We ran transition-state theory on PBEsol on Mg adatom at a close-packed Nb(110) step (remark: the same calculation in r2SCAN+rVV10 missed its lab check on barriers) and found that its rate per path of hopping along the step's foot (25 °C) is 1e+10 s⁻¹, its rate per path of hopping along the step's foot (100 °C) is 3e+10 s⁻¹ and its rate per path of hopping along the step's foot (250 °C) is 1.1e+11 s⁻¹.
When Al/Al(111), single adatom at a B-type step with alternating Al and Ag edge atoms is calculated with transition-state theory on PBEsol with r²SCAN+rVV10's prefactor (remark: the same calculation in r2SCAN+rVV10 missed its lab check on barriers; the adatom is metastable, as it's lower once it enters or rearranges the surface; the added element's arrangement is assumed), the rate per path of hopping along the step's foot (25 °C) is 730000 s⁻¹, the rate per path of hopping along the step's foot (100 °C) is 1.6e+07 s⁻¹, the rate per path of hopping along the step's foot (250 °C) is 5.6e+08 s⁻¹ and the rate per path of hopping along the step's foot (400 °C) is 4e+09 s⁻¹.